Calculated properties

At the r2SCAN+U level, RbNp2Cl11 (Ibam) shows a ⟨V_Bader⟩(Rb) of 30.6 Å3, a ⟨V_Bader⟩(Np) of 17.2 Å3 and a ⟨V_Bader⟩(Cl) of 33.7 Å3.

At the r²SCAN level, TiPt₃Zn₂ (P3̄m1, trigonal) shows a ⟨V_Bader⟩(Ti) of 8.8 Å3, a ⟨V_Bader⟩(Pt) of 19.5 Å3 and a ⟨V_Bader⟩(Zn) of 10.4 Å3.